Simulation summary

| Formula | Space group | System | Method | d_min(Cl-Ta) [angstrom] | d(Cl–V_N) with the vacancy at the nearest ideal N site [angstrom] |
|---|---|---|---|---|---|
| Ta2N | P-31m, No. 162 | chlorine trapped by the nitrogen vacancy, lowest in energy of the symmetry-distinct N sites, Cl–Ta coordination number 6 | r2SCAN | 2.35 | 0.00 |